DFT results

La2InSi (P4/mmm); PBEsol; volume per atom 26.6 Å3/atom
Ba₄Si₂SeS₇ (P1); r2SCAN; formation energy -1.89 eV atom⁻¹